DFT results

An ultrathin sheet of orthorhombic LiBiCl<sub>2</sub>Br<sub>2</sub> in Cmmm (5-layer-thick film) was studied in PBE0@PBE, where its CBM depth below vacuum equals 3.6 eV.